Simulation summary

Task: estimate the DFT-r2SCAN result for C_i at the asymmetric 86° GB (8 -9 1 5)/(4 -3 -1 -15), hcp Ru (stability rank 8 (of 84 sites, from the most stable down) by ML interatomic potential, 0.97 solute atoms per nm² of area) (remark: not checked against measurements).
Answer: binding energy relative to the solute's most stable bulk Ru site, negative when bound -1.13 eV